Calculated properties

Formula; Space group; Theory; Remark; Formation energy referenced to the C222 phases of Cs2Li2TiTe4 and Cs2Ag2TiTe4 [meV atom⁻¹]
Cs4Li3AgTi2Te8; C2; HSE06; doubtful: it includes the strain energy of another functional's geometry; -0.592